Calculated properties

Task: estimate the HSEsol result for ZnCoBa2O2S2 (P3m1) (+3.6% isotropic strain within the (0001) plane).
Answer: net magnetic moment μ 0.4 μ_B/atom

Q: What does TASK give for PtCo6Ge4 (P3m1) (-3% isotropic strain within the (0001) plane)?
A: The net magnetic moment μ is 0.6 μ_B/atom.